α-AlF3(01-12) with an added AlF3 monomer, reaction Al(acnac)2* + F* → AlF(acnac)2(g) (acnac = 4-iminopent-2-en-2-olate) at the added Al atom (originally bonded to 5 F), surface area of 1.92 nm² per cell by ωB97M-V//r²SCAN+rVV10 (remark: not checked against measurements) -> E_des of the etch product 3.66 eV